Computed values

TaV2In in Cmmm was studied in r2SCAN meta-GGA, where its crystallographic density Dx equals 9.75 g/cm³, its energy relative to competing phases equals 11 meV/atom and its cohesive energy Ec equals 5.03 eV atom⁻¹.
Within r2SCAN+U, Na2FeMoO4 in P2/m, no. 10 is found to have a crystallographic density Dx of 4.87 g/cm³ and an energy relative to competing phases of 0 meV/atom.
Al3NbO6 in C2/m, no. 12 (no spin) was studied in r2SCAN meta-GGA, where its crystallographic density Dx equals 4.38 g/cm³ and its cohesive energy Ec equals 6.49 eV atom⁻¹.
ZrTi2C in R-3m, no. 166 was studied in r2SCAN meta-GGA, where its crystallographic density Dx equals 5.29 g/cm³, its energy relative to competing phases equals 44 meV/atom, its cohesive energy Ec equals 6.19 eV atom⁻¹ and its electronic DOS g(EF) equals 0.58 per eV per atom.
Within r2SCAN meta-GGA, La2NiO5 in P21/c, no. 14 is found to have a crystallographic density Dx of 6.99 g/cm³, an energy relative to competing phases of 36 meV/atom and a cohesive energy Ec of 6.04 eV atom⁻¹.
Within r2SCAN+rVV10, BiScSnO5 in I4/mmm, no. 139 is found to have a crystallographic density Dx of 5.98 g/cm³, an energy relative to competing phases of 197 meV/atom and a cohesive energy Ec of 5.26 eV atom⁻¹.
Within r2SCAN meta-GGA, ZnGa2HfS6 in C2/m is found to have a crystallographic density Dx of 4.29 g/cm³, an energy relative to competing phases of 24 meV/atom and a cohesive energy Ec of 4.27 eV atom⁻¹.
Within r2SCAN+rVV10, Zr3CO4 in P21/m, no. 11 is found to have a crystallographic density Dx of 6.06 g/cm³, an energy relative to competing phases of 51 meV/atom, a cohesive energy Ec of 7.69 eV atom⁻¹ and an electronic DOS g(EF) of 0.03 per eV per atom.
Within r2SCAN+rVV10, Ru2Pd3Sb5 in Pmn21, no. 31 is found to have a crystallographic density Dx of 9.65 g/cm³, an energy relative to competing phases of 39 meV/atom, a cohesive energy Ec of 4.39 eV atom⁻¹ and an electronic DOS g(EF) of 0.37 per eV per atom.
AuInMoS4 in P2 was studied in r2SCAN+rVV10, where its crystallographic density Dx equals 5.58 g/cm³, its energy relative to competing phases equals 56 meV/atom and its cohesive energy Ec equals 4.20 eV atom⁻¹.
FeGaAl in Cm, no. 8 was studied in r2SCAN meta-GGA, where its crystallographic density Dx equals 6.40 g/cm³, its energy relative to competing phases equals 102 meV/atom, its cohesive energy Ec equals 3.78 eV atom⁻¹ and its electronic DOS g(EF) equals 0.28 per eV per atom.
C16TeS2 in P1, no. 1 (no spin) was studied in r2SCAN+rVV10, where its crystallographic density Dx equals 2.62 g/cm³ and its cohesive energy Ec equals 6.92 eV atom⁻¹.
Within r2SCAN meta-GGA, K2AgSb in Cmcm, no. 63 is found to have a crystallographic density Dx of 3.74 g/cm³, an energy relative to competing phases of -28 meV/atom and a cohesive energy Ec of 2.29 eV atom⁻¹.
double perovskite Ba2CaIrO6 was studied in r2SCAN meta-GGA, where its crystallographic density Dx equals 6.83 g/cm³, its energy relative to competing phases equals -97 meV/atom and its cohesive energy Ec equals 5.41 eV atom⁻¹.
Within r2SCAN+rVV10, TlCuSiTe3 in P2221, no. 17 is found to have a crystallographic density Dx of 6.54 g/cm³, an energy relative to competing phases of 45 meV/atom and a cohesive energy Ec of 3.28 eV atom⁻¹.
Within r2SCAN+rVV10, LaMg3InAs4 in P2/m, no. 10 is found to have a crystallographic density Dx of 4.45 g/cm³ and a cohesive energy Ec of 3.62 eV atom⁻¹.